[r2SCAN meta-GGA] hcp Fe: Vzz at the Fe nucleus = 0.14 ×10²¹ V/m², asymmetry parameter η of the Fe EFG tensor = 0.00